Task: estimate the r2SCAN+rVV10 result for C<sub>46</sub>H<sub>26</sub>Cl<sub>6</sub> (space group P-1).
Answer: avg. Bader charge (C) -0.01 e, avg. Bader charge (H) 0.06 e and avg. Bader charge (Cl) -0.19 e

Task: estimate the DFT (r2SCAN) result for Ta<sub>3</sub>Mo<sub>4</sub>Cr (space group P4/mmm).
Answer: avg. Bader charge (Ta) 0.57 e, avg. Bader charge (Mo) -0.47 e and avg. Bader charge (Cr) 0.19 e